Sc4GeTe4 in #12 by r2SCAN+rVV10 => Im ε_inter at ħω = 3 eV 10, Im ε_inter at ħω = 5 eV 6.9
MgIn4 in #123 by r²SCAN => Im ε_inter at ħω = 3 eV 4.2, Im ε_inter at ħω = 5 eV 0.90
Sc2MgAu4Zn in #166 by r²SCAN => Im ε_inter at ħω = 3 eV 8.9, Im ε_inter at ħω = 5 eV 8.2
SrCu2 in P6/mmm by r²SCAN => Im ε_inter at ħω = 0.5 eV 34, Im ε_inter at ħω = 0.75 eV 28, Im ε_inter at ħω = 1 eV 10, Im ε_inter at ħω = 1.25 eV 15, Im ε_inter at ħω = 1.5 eV 15, Im ε_inter at ħω = 2 eV 9.9
YCo2As2 in I4/mmm by r²SCAN => Im ε_inter at ħω = 0.5 eV 21, Im ε_inter at ħω = 0.75 eV 27, Im ε_inter at ħω = 1 eV 25, Im ε_inter at ħω = 1.25 eV 21, Im ε_inter at ħω = 1.5 eV 21, Im ε_inter at ħω = 2 eV 14
SrLaCuSi3 in #69 by r²SCAN => Im ε_inter at ħω = 3 eV 15, Im ε_inter at ħω = 5 eV 8.8
ZrCo4Zn in F-43m by r²SCAN => Im ε_inter at ħω = 0.5 eV 81, Im ε_inter at ħω = 0.75 eV 71, Im ε_inter at ħω = 1 eV 55, Im ε_inter at ħω = 1.25 eV 36, Im ε_inter at ħω = 1.5 eV 24, Im ε_inter at ħω = 2 eV 23
SrPdSn6 in #38 by r²SCAN => Im ε_inter at ħω = 3 eV 12, Im ε_inter at ħω = 5 eV 5.3
LaPdPtIn in #160 by r²SCAN => Im ε_inter at ħω = 3 eV 12, Im ε_inter at ħω = 5 eV 6.9
CaB2C in #135 by r²SCAN => Im ε_inter at ħω = 0.5 eV 33, Im ε_inter at ħω = 0.75 eV 26, Im ε_inter at ħω = 1 eV 16, Im ε_inter at ħω = 1.25 eV 12, Im ε_inter at ħω = 1.5 eV 8.6, Im ε_inter at ħω = 2 eV 4.2
Mg14AlSb in #187 by r²SCAN => Im ε_inter at ħω = 0.5 eV 175, Im ε_inter at ħω = 0.75 eV 113, Im ε_inter at ħω = 1 eV 80, Im ε_inter at ħω = 1.25 eV 55, Im ε_inter at ħω = 1.5 eV 38, Im ε_inter at ħω = 2 eV 18
Sr3Pd2Al4 in #12 by r²SCAN => Im ε_inter at ħω = 3 eV 5.6, Im ε_inter at ħω = 5 eV 4.1
SrNiCuSi in #187 by r²SCAN => Im ε_inter at ħω = 3 eV 5.2, Im ε_inter at ħω = 5 eV 4.3
V2Co9Al in #123 by r²SCAN => Im ε_inter at ħω = 3 eV 25, Im ε_inter at ħω = 5 eV 6.1
LaRuZn4 in #51 by r²SCAN => Im ε_inter at ħω = 0.5 eV 78, Im ε_inter at ħω = 0.75 eV 59, Im ε_inter at ħω = 1 eV 33, Im ε_inter at ħω = 1.25 eV 27, Im ε_inter at ħω = 1.5 eV 23, Im ε_inter at ħω = 2 eV 14
Sc3PdGa3Ge2 in #189 by r²SCAN => Im ε_inter at ħω = 3 eV 17, Im ε_inter at ħω = 5 eV 9.8
ScGaAl in #62 by r²SCAN => Im ε_inter at ħω = 3 eV 19, Im ε_inter at ħω = 5 eV 12
IrTeSe in P3m1 by r2SCAN+rVV10 => Im ε_inter at ħω = 3 eV 15, Im ε_inter at ħω = 5 eV 6.8
AgAu7Ga2 in I4/mmm by r²SCAN => Im ε_inter at ħω = 3 eV 6.4, Im ε_inter at ħω = 5 eV 4.2
BaNi2Zn3 in #63 by r²SCAN => Im ε_inter at ħω = 0.5 eV 93, Im ε_inter at ħω = 0.75 eV 69, Im ε_inter at ħω = 1 eV 39, Im ε_inter at ħω = 1.25 eV 29, Im ε_inter at ħω = 1.5 eV 22, Im ε_inter at ħω = 2 eV 12
Mg3CuGa3 in #12 by r²SCAN => Im ε_inter at ħω = 3 eV 17, Im ε_inter at ħω = 5 eV 3.4
BaYAu2 in #123 by r²SCAN => Im ε_inter at ħω = 0.5 eV 71, Im ε_inter at ħω = 0.75 eV 33, Im ε_inter at ħω = 1 eV 17, Im ε_inter at ħω = 1.25 eV 12, Im ε_inter at ħω = 1.5 eV 9.0, Im ε_inter at ħω = 2 eV 6.1
Sr2PtAu3Sn4 in #115 by r²SCAN => Im ε_inter at ħω = 0.5 eV 60, Im ε_inter at ħω = 0.75 eV 35, Im ε_inter at ħω = 1 eV 27, Im ε_inter at ħω = 1.25 eV 22, Im ε_inter at ħω = 1.5 eV 16, Im ε_inter at ħω = 2 eV 15
ZrPd15Bi4 in #123 by r²SCAN => Im ε_inter at ħω = 3 eV 13, Im ε_inter at ħω = 5 eV 7.5